crystal  case  theory  remark  E_rxn, adsorbed final state [eV]
bare W(110)  reaction C2H5S* → C2H5* + S* at a full inhibitor layer of diethyl disulfide (bound by Et2S2 → 2 C2H5S*; 2.7 per nm²), 1.48 nm² cell  RPBE//r²SCAN+rVV10  r2SCAN+rVV10 missed its lab check on layers' densities and losses; the products may lie far above their lowest places  -0.50